Simulation summary

| Formula | Symmetry | Functional | Result |
|---|---|---|---|
| tetragonal calcium lanthanum cobalt phosphide (CaLa₃Co₈P₈) | P4/mmm | r2SCAN | mean atoms-in-molecules (AIM) basin volume for Ca 12.0 Å³; mean atoms-in-molecules (AIM) basin volume for La 20.9 Å³; mean atoms-in-molecules (AIM) basin volume for Co 11.5 Å³; mean atoms-in-molecules (AIM) basin volume for P 17.9 Å³ |
| tetragonal Sc₄Ru₅Sn intermetallic | P4/mmm | r2SCAN | mean atoms-in-molecules (AIM) basin volume for Sc 10.0 Å³; mean atoms-in-molecules (AIM) basin volume for Ru 21.5 Å³; mean atoms-in-molecules (AIM) basin volume for Sn 15.6 Å³ |
| orthorhombic strontium manganese antimonide (Sr₂MnSb₂) | Pnma | r2SCAN+rVV10 | mean atoms-in-molecules (AIM) basin volume for Sr 21.3 Å³; mean atoms-in-molecules (AIM) basin volume for Mn 17.1 Å³; mean atoms-in-molecules (AIM) basin volume for Sb 49.8 Å³ |
| hexagonal Ta₂Mn₃Sn intermetallic | P6₃/mmc | r2SCAN | mean atoms-in-molecules (AIM) basin volume for Ta 17.6 Å³; mean atoms-in-molecules (AIM) basin volume for Mn 13.4 Å³; mean atoms-in-molecules (AIM) basin volume for Sn 19.6 Å³ |
| triclinic C₁₅H₁₆ClCuN₃O₂ | P1̄ | r2SCAN+rVV10 | mean atoms-in-molecules (AIM) basin volume for N 12.2 Å³; mean atoms-in-molecules (AIM) basin volume for H 5.9 Å³; mean atoms-in-molecules (AIM) basin volume for Cu 10.9 Å³; mean atoms-in-molecules (AIM) basin volume for C 10.0 Å³; mean atoms-in-molecules (AIM) basin volume for O 14.9 Å³; mean atoms-in-molecules (AIM) basin volume for Cl 33.4 Å³ |
| triclinic C₁₃H₁₆AgBrN₂ | P1̄ | r2SCAN+rVV10 | mean atoms-in-molecules (AIM) basin volume for Ag 25.2 Å³; mean atoms-in-molecules (AIM) basin volume for C 10.3 Å³; mean atoms-in-molecules (AIM) basin volume for N 11.0 Å³; mean atoms-in-molecules (AIM) basin volume for H 6.7 Å³; mean atoms-in-molecules (AIM) basin volume for Br 37.6 Å³ |
| tetragonal strontium iridium copper arsenide (Sr₂Ir₃CuAs₄) | P4̄m2 | r2SCAN | mean atoms-in-molecules (AIM) basin volume for Sr 17.2 Å³; mean atoms-in-molecules (AIM) basin volume for Ir 22.1 Å³; mean atoms-in-molecules (AIM) basin volume for Cu 14.3 Å³; mean atoms-in-molecules (AIM) basin volume for As 18.6 Å³ |
| Y2AuSn | Amm2 | r2SCAN | mean atoms-in-molecules (AIM) basin volume for Y 17.1 Å³; mean atoms-in-molecules (AIM) basin volume for Au 34.6 Å³; mean atoms-in-molecules (AIM) basin volume for Sn 35.4 Å³ |